Simulation summary

| Formula | System | Functional | Remark | Isotropic ²⁷Al HFCC [MHz] | ²⁷Al dipolar hyperfine coupling b (A∥ = a_iso + 2b) [MHz] |
|---|---|---|---|---|---|
| wurtzite aluminum nitride | Li–Hf defect pair (Li_{Al}–Hf_{Al}), charge 0, spin 1/2, about C1 symmetry, nucleus: Al with 4 N at 1.87 to 1.89 Å, 1.89 Å from the atom with the most spin, the higher in isotropic coupling's size of 2 such | DD-PBE0 on HSE06 geometries | the isotropic part lacks core polarization | -28.8 | 1.24 |
| alpha-alumina | Zr–C defect pair (Zr_{Al}–C_{Al}), charge +1, spin 1/2, about C3 symmetry, nucleus: Al with 6 O at 1.77 to 2.21 Å, 3.0 Å from the atom with the most spin, mean of 3 alike | PBEsol on HSE06 geometries | this charge is never the stable one; the isotropic part lacks core polarization | 8.50 | 1.22 |